{"formula": "silicon (Si)", "case": "complex of the vanadium interstitial and an Au substitutional, charge +2, spin 1, about C2v symmetry, nucleus: Si with 4 Si at 2.34 to 2.42 Å and 1 V at 2.47 Å, 2.47 Å from the atom with the most spin, mean of 2 alike", "xc": "r2SCAN on HSE06 geometries", "remark": "rough, as it's sensitive to the k-mesh; the isotropic part lacks core polarization", "²⁹Si isotropic hf coupling (A_xx + A_yy + A_zz)/3 [MHz]": 23.5, "²⁹Si anisotropic hyperfine parameter b (with A∥ = a + 2b) [MHz]": 1.14}
{"formula": "4H-silicon carbide", "case": "Re-on-Si substitution (ReSi), 4H polytype, charge +2, spin 1/2, on the quasi-cubic site of Si, about C1 symmetry, nucleus: Si with 4 C at 1.86 to 1.92 Å, 3.15 Å from the atom with the most spin, mean of 2 alike", "xc": "r2SCAN on HSE06 geometries", "remark": "the isotropic part lacks core polarization", "²⁹Si isotropic hf coupling (A_xx + A_yy + A_zz)/3 [MHz]": -27.7, "²⁹Si anisotropic hyperfine parameter b (with A∥ = a + 2b) [MHz]": -2.74}
{"formula": "β-Si3N4", "sg": "P63/m", "case": "Pd on Si's site, charge -1, spin 3/2, about Cs symmetry, nucleus: Si with 4 N at 1.68 to 1.75 Å, 2.96 Å from the atom with the most spin", "xc": "r2SCAN on HSE06 geometries", "remark": "the ground state is unsure; the isotropic part lacks core polarization", "²⁹Si isotropic hf coupling (A_xx + A_yy + A_zz)/3 [MHz]": 2.55, "²⁹Si anisotropic hyperfine parameter b (with A∥ = a + 2b) [MHz]": 0.39}
{"formula": "HfSiO4", "sg": "I41/amd", "case": "Sn on Hf's site, charge +1, spin 1/2, about C1 symmetry, nucleus: Si with 4 O at 1.61 to 1.66 Å, 2.94 Å from the atom with the most spin", "xc": "HSE06", "remark": "the isotropic part lacks core polarization", "²⁹Si isotropic hf coupling (A_xx + A_yy + A_zz)/3 [MHz]": 12.4, "²⁹Si anisotropic hyperfine parameter b (with A∥ = a + 2b) [MHz]": -0.55}
{"formula": "sinoite (disilicon dinitride oxide)", "case": "Cr-on-Si substitution (CrSi), charge +1, spin 1/2, about C1 symmetry, nucleus: Si with 1 O at 1.61 Å and 3 N at 1.71 to 1.77 Å, 3.02 Å from the atom with the most spin", "xc": "HSE06", "remark": "the isotropic part lacks core polarization", "²⁹Si isotropic hf coupling (A_xx + A_yy + A_zz)/3 [MHz]": -26.9, "²⁹Si anisotropic hyperfine parameter b (with A∥ = a + 2b) [MHz]": -2.21}
{"formula": "h-boron nitride", "sg": "P63/mmc", "case": "Si–O defect pair (SiB–ON), at the measured lattice, charge +1, spin 1/2, about Cs symmetry, nucleus: Si with 2 N at 1.68 Å and 1 O at 1.75 Å, part of the defect and with the most spin", "xc": "PBEsol on HSE06 geometries", "remark": "the isotropic part lacks core polarization", "²⁹Si isotropic hf coupling (A_xx + A_yy + A_zz)/3 [MHz]": -1032, "²⁹Si anisotropic hyperfine parameter b (with A∥ = a + 2b) [MHz]": -57.2}
{"formula": "alpha-quartz SiO2", "sg": "P3221", "case": "B on Si's site next to interstitial Na, charge +1, spin 1/2, about C1 symmetry, nucleus: Si with 4 O at 1.61 to 1.62 Å, 3.82 Å from the atom with the most spin", "xc": "r2SCAN on HSE06 geometries", "remark": "not fully relaxed; the isotropic part lacks core polarization", "²⁹Si isotropic hf coupling (A_xx + A_yy + A_zz)/3 [MHz]": 3.25, "²⁹Si anisotropic hyperfine parameter b (with A∥ = a + 2b) [MHz]": -0.50}